DFT results

Q: What does transition-state theory on r2SCAN+rVV10 give for the reaction HfCp(NMe2)3 → C11H22HfN3* + H* (by C-H scission; HfCp(NMe2)3 = (cyclopentadienyl)tris(dimethylamido)hafnium) at a full inhibitor layer of N,N-dimethylaniline (bound by PhNMe2 → C8H10N* + ½ H2; 1.9 per nm²) on bare Ru(0001) surface (supercell area 1.57 nm², p_gas = 10 Pa) (remark: not checked against measurements; a product has no bond to the surface, and might desorb; assumes that the H is carried off; with estimated vibrations)?
A: The log10(net TOF / s⁻¹) at 150 °C, without competing reactions is -12.4, the log10(net TOF / s⁻¹) at 250 °C, without competing reactions is -11.3 and the log10(net TOF / s⁻¹) at 350 °C, without competing reactions is -10.6.

Task: estimate the HISS result for interstitial O₂ in amorphous In-Ga-O (In:Ga = 1:2) (at a void-edge site hosting molecular O₂ (S = 1) at q = 0, neither O coordinated to a metal) (remark: a learned potential made the glass; not checked against measurements, and a related check on crystals missed; one site in one model; includes a lasting rearrangement of the glass).
Answer: (2−/0) defect level below the bottom of the conduction band 1.08 eV, (1−/0) defect level below the bottom of the conduction band 0.89 eV and (2−/1−) defect level below the bottom of the conduction band 1.26 eV

Task: estimate the HSE06 result for interstitial Cu in AlSb [F-43m] (remark: the guest may have taken a host atom's site).
Answer: shortest Cu–Al bond length, q = -1 2.40 Å

Task: estimate the r²SCAN result for the hcp Ru(0001) / Al-terminated Cmmm Al2Ti(001) junction (listed from the bottom up, matched at 15:4 surface cells, strained by up to 1.8%, each crystal's close-packed rows turned from the last one's by 13°) (remark: an idealized interface).
Answer: bottom Ru net Bader charge per unit interface area -9.8 e/nm² and Bader-partitioned net charge per unit area of the upper Al₂Ti 9.8 e/nm²

Task: estimate the PBEsol result for GaN, layered hexagonal, buckling suppressed by constraint, Nd dopant on 16.7% of cation sites (no applied stress, one SQS realization with cell contents Ga₄₀Nd₈N₄₈) (remark: not checked against measurements).
Answer: relative energy (wurtzite phase = 0) 364.9 meV per formula unit

Q: What does transition-state theory on ωB97M-V//r2SCAN+rVV10 give for the reaction O-H* + InMe3 → O-InMe2* + CH4 (InMe3 = trimethylindium) on amorphous Al₂O₃ with 7.2 OH/nm² (supercell area 1.11 nm², p_gas = 10 Pa) (remark: not checked against measurements; one patch of a glass that a learned potential made; the slab has a lower form; with estimated vibrations)?
A: The Ea for desorption of the gaseous product (Arrhenius, 250 °C) is 0.21 eV and the log10 of the first-order rate constant for desorption of the gaseous product in s⁻¹ at 250 °C is 12.6.

Q: What does PBE0-D3(BJ)//ωB97X-D3(BJ) give for the gas-phase ion-pair formation e⁻ + BMe3(OH2) → BMe2(OH2)⁺ + CH3⁻ + e⁻ (remark: not checked against measurements)?
A: The thermochemical threshold Eth(0 K) is 8.84 eV.

Task: estimate the r2SCAN+rVV10 result for an α-In2Se3-type monolayer of Ga2Se3 (in a form with sixfold metals and the middle anion centred (AbCaB), on its own relaxed lattice) (remark: not checked against measurements).
Answer: energy difference ΔE with respect to the polar phase 420.46 meV per 5-atom cell

Q: What does r2SCAN+rVV10 give for AlMe3 adsorbed on bare Co(0001) (coverage 1.19 per nm², reacted: split into AlCH3 (on Co) and 2 × CH3 (on Co), 2 Al-C bonds opened)?
A: The total Bader charge of the atoms originally in the adsorbate is 0.23 e, the ΔΦ_ads is -1.04 eV and the absolute value of the Hirshfeld magnetic moment on the adsorbate is 0.13 Bohr magnetons.

Q: What does r2SCAN+rVV10 give for the band of the scissor of SbH2 bonded to Si (one mode per cell) at the reacting site after the step SbH3(g) → SbH2* + H* (at the two atoms of one dimer (bare Si and bare Si)) on bare Si(001) slab with the (2×1) reconstruction (cell area 2.4 nm²) (remark: not checked against measurements; this method's intensities are noisy on Si and Ge, and weak ones by twofold or more; the product may have lower forms)?
A: The infrared band strength per cell for out-of-plane polarisation is 0.3 km/mol.

Task: estimate the PBE0-D3(BJ) result for the gas-phase reaction InH2(OH) → InH(OH) + H (remark: not checked against measurements).
Answer: BDE_298 277.8 kJ mol⁻¹ and reaction entropy at 298 K and 1 bar 114 J/(mol K)

Q: What does LDA give for BaTiO₃ perovskite ((001) film clamped to the lattice of SrMoO3, space group Cm, pseudocubic axes a ≤ b, single domain at 0 K and fixed strain) (remark: the same calculation in r2SCAN+rVV10 missed its lab check; the cell is polar, so this may be a frozen ferroelectric's response; r2SCAN+rVV10 missed a lab check of how strain shifts anatase's soft mode)?
A: The induced OOP polarization at 1 MV/cm (dielectrically softer sense) is 4.35 μC/cm² and the dielectric energy storage density under 1 MV/cm perpendicular to the film for the softer field sign is 2.31 J/cm³.

Q: What does PBE0-D3(BJ)//ωB97X-D3(BJ) give for e + WSCl → Cl + WS+ + 2e (dissociative ionization, gas phase) (remark: not checked against measurements)?
A: The thermochemical threshold Eth(0 K) is 12.23 eV.

Q: What does ωB97M-V//ωB97X-D3(BJ) give for the gas-phase dissociation Ti(SiMe3)Cl3⁻ → Ti(SiMe3)Cl2⁻ + Cl (remark: not checked against measurements)?
A: The fragmentation energy at 0 K is 4.77 eV.

Task: estimate the r²SCAN result for tetragonal (P42/nmc) Hf0.5Zr0.5O2 with Si on 6.25% of the cation sites (clamped to the polar phase's (111) plane at +3% biaxial strain, in its own lowest orientation, one quasi-random Hf15Zr15Si2O64 cell) (remark: the same calculation in r2SCAN+rVV10 missed its lab check; the tetragonal cell is distorted, and is tetragonal only on average).
Answer: orientationally averaged static dielectric constant, clamped cell 29.5, zero-frequency out-of-plane permittivity, strain-clamped, with the fourfold axis roughly 55° from the film normal 22.8, lowest principal low-frequency permittivity at constant strain, electronic plus ionic 20.5, intermediate principal static dielectric constant at constant strain 26.4 and largest principal static εr at constant strain 41.7

Task: estimate the r2SCAN+rVV10 + SOC result for O_Sn point defect in suspended monolayer SnO (remark: the same atoms are lower as another defect; such values missed their lab check).
Answer: (2−/1−) defect level above the top of the valence band 1.83 eV, (2−/1−) defect level below the bottom of the conduction band 1.58 eV and (-1/-2) charge transition level relative to the vacuum level -4.03 eV

Task: estimate the ωB97M-V//ωB97X-D3(BJ) result for gaseous Ir(thd)⁺ (cation of: (2,2,6,6-tetramethyl-3,5-heptanedionato)iridium).
Answer: ground state multiplicity M 2

Q: What does r²SCAN give for 3C-SiC (F-43m) with Al on 3.12% of the C sites (1.5×10²¹ cm⁻³) (periodic array of neutral dopants, at the undoped r2SCAN lattice, no spin-orbit coupling) (remark: not checked against measurements)?
A: The band velocity relative to the undoped band's (corrected for the array's band folding, valence band, at the level that one hole per dopant would reach) is 0.93, the retained unfolding weight (valence band, at the level for 1 hole per dopant) is 66 %, the share of the band on Al (valence band, at the level that one hole per dopant would reach) is 0.7 % and the share of the band on the replaced atom before doping (valence band, at the level that one hole per dopant would reach) is 2.3 %.

Task: estimate the RPBE ΔSCF on r2SCAN+rVV10 geometries result for a Si atom (bonded to 2 H and 2 N) of intact adsorbed SiH2(NHtBu)2 on clean CoSi₂(111) with the surface stacking sequence Si/Co/Si (surface coverage 0.91 nm⁻²) (remark: its lab check passed, but had no case like this; at best metastable, as a reacted form is lower).
Answer: EB(Si 2p3/2) (EF = 0, calibrated to one experimental line) 101.06 eV and Si 2p3/2 BE shift from the substrate signal 1.56 eV

Task: estimate the HSE06-D3(BJ)//r2SCAN+rVV10 result for the reaction AlCl* + F* + SiCl4(g) → AlCl2* + SiFCl3(g) at the added Al atom (originally bonded to 5 F) on (011̄2) face of α-AlF₃ after addition of one AlF₃ formula unit (1.92 nm² surface cell) (remark: not checked against measurements; a state may be metastable).
Answer: reaction energy of ligand uptake -0.07 eV

Q: What does LAK give for H interstitial in an Pt(111)/amorphous HfO₂/Pt(111) stack (d = 1.9 Å from the electrode's outermost plane, interface 1, 9.9×10¹³ cm^-2) (remark: one site in one model; run without spin)?
A: The defect-induced gain in Bader electrons of the electrode is 0.46 and the QTAIM atomic charge of H is 0.56 e.

Task: estimate the scalar-relativistic CCSD(T) result for an isolated Mg⁰–Cl⁰ atom pair (lowest-energy state found, with respect to the isolated atoms) (remark: not checked against measurements).
Answer: two-body interaction energy at 0.4 Å separation 997.4 eV, two-body interaction energy at 0.45 Å separation 755.6 eV, two-body interaction energy at 0.5 Å separation 558.5 eV, two-body interaction energy at 0.6 Å separation 314.7 eV, two-body interaction energy at 0.7 Å separation 189.2 eV and two-body interaction energy at 0.8 Å separation 120.9 eV

Q: What does DD-r2SCAN give for the (Li_{Zn} + V_{O}) complex in InGaZnO₄ [P2/m, #10] (cations ordered, O site, first shell of 3 In + 1 Zn with mean distance 2.12 Å, m_tot = 0 μB at q = +1 and 1 μB at q = 0, metastable (not lowest-energy) state at q = +1) (remark: one charge is never the lowest (negative U); such values missed their lab check)?
A: The vertical optical ionization energy, electron to the conduction band, initial charge state 0 is 1.73 eV and the vertical transition energy for radiative hole capture, initial charge state 0 is 2.35 eV.

Task: estimate the PBEsol + defect scattering theory result for off-center substitutional F at the V site in VSi₂ [P6₂22, #180] (remark: not checked against measurements; only the initial slope, as a whole at.% may add far less; another form has nearly the same energy).
Answer: orientationally averaged specific residual resistivity (dilute limit) 72.1 μΩ cm per at.%

Q: What does r2SCAN+rVV10//rev-vdW-DF2 give for SiCl₃N(CH₃)₂* → SiCl₂N(CH₃)₂* + Cl* on the Si-terminated NbSi₂(101̄2) surface (remark: not checked against measurements)?
A: The ΔE of reaction with adsorbates at infinite separation is -1.59 eV.

Q: What does r2SCAN+rVV10 give for a single Ir adatom on Rh(111) under 3% of biaxial tension (remark: this method missed its lab check on metal adatoms; functionals disagree on its spin; the slab's magnetism may be an artefact)?
A: The adatom adsorption energy, E_ads = E(slab+atom) − E(slab) − E(atom) is -5.402 eV.

Q: What does r2SCAN+rVV10 give for polar orthorhombic (Pca21) Hf0.5Zr0.5O2 with Be on 3.12% of the cation sites and compensating vacancies on 1.56% of the O sites ((111) film at -2% biaxial strain, one quasi-random Zr16Hf15BeO63 cell, single domain, axis 1 the long one and 3 along the polarization as counted from fluorite) (remark: not checked against measurements)?
A: The elastic tensor component C11 is 408 GPa, the elastic tensor component C22 is 398 GPa, the elastic tensor component C33 is 384 GPa, the elastic tensor component C23 is 137 GPa, the elastic tensor component C13 is 130 GPa and the elastic tensor component C12 is 166 GPa.

Task: estimate the r²SCAN result for an O atom (bonded to 4 In; 3.28 Å from the defect) at an O vacancy holding one H (charge +1; as H on metal; the missing O was bonded to 4 In; nearest metals In at 1.8 Å, In at 2.6 Å, In at 2.6 Å, In at 3.6 Å and In at 3.6 Å) in In₂O₃ with an amorphous structure (remark: such values missed their lab check; a learned potential made the glass; includes a lasting rearrangement of the glass).
Answer: C_Q(¹⁷O) -1.75 MHz and η (EFG) 0.83

Q: What does r2SCAN + transition-state theory with r2SCAN vibrations give for the Pd adatom on Pd-terminated Fe2P-type Pd2Si(10-11) (ideal cut, lowest-energy termination) (remark: this method missed its lab check on pure metals' adatoms; the vibrations may not be converged with the k-points; the crystal distorts easily, so it may depend on the cell; may be far off, as the crystal is nearly unstable; the path runs obliquely to this direction)?
A: The log10 of the defect diffusion coefficient in cm²/s at 300 °C perpendicular to [010] is -11.2, the log10(δD_s / cm³ s⁻¹) at 100 °C across [010], stoichiometric crystal is -25.3, the log10(δD_s / cm³ s⁻¹) at 300 °C across [010], stoichiometric crystal is -19.9 and the log10(δD_s / cm³ s⁻¹) at 400 °C across [010], stoichiometric crystal is -18.3.

Task: estimate the PBEsol on r2SCAN+rVV10 geometries result for tetragonal (P4mm) BaTiO₃(001) sandwiched between SrO-terminated SrRuO₃(001) electrodes under short-circuit conditions (17 cation planes thick, ending in TiO2, cubic perovskite SrRuO3 strained to fit the film, abrupt single-domain model, with Al in place of all the outermost cations at its top interface, polarized toward the top interface) (remark: not checked against measurements; sensitive to spin).
Answer: change in electron barrier height at the top interface relative to the stoichiometric interface 0.78 eV

Q: What does CCSD(T)//PBE0-D3(BJ) give for the gas-phase reaction HfCl4 + HF → HfFCl3 + HCl?
A: The reaction enthalpy at 298 K is -25.0 kJ mol⁻¹.

Task: estimate the CCSD(T)//PBE0-D3(BJ) result for the gas-phase reaction SnMe2(NMe2)2 → SnMe2(NMe2) + NMe2 (remark: not checked against measurements).
Answer: BDE_298 261.4 kJ mol⁻¹